## Pt$_{5}$Hf$_{4}$SnS$_{20}$ (C2/m, No. 12), gap: G0W0, wavelength: 1310, thickness: 500
r2SCAN+rVV10 with independent particles and G0W0's gap, at 1310 nm results
refractive index at 1310 nm (for photon energies below the direct gap): 3.06
birefringence at 1310 nm (if below the direct band gap): 0.531